Rb3CdH5 (I4/mcm) by r2SCAN+D4 → harmonic average of the effective mass of holes over crystal directions 1.202 mₑ
trigonal Hg$_4$SiGe$_3$Te$_4$ (P3m1) by HSE06 → V/N 28.9 Å³ per atom
TiNiGa (I4mm) by optPBE-vdW → ρλ figure of merit for basal-plane transport 13.42 10⁻¹⁶ Ω m², ρ × λ parallel to the c axis 9.425 10⁻¹⁶ Ω m²
rhombohedral Cd$_2$Be$_2$S$_3$Se (R3m) by r2SCAN → V/N 20.4 Å³ per atom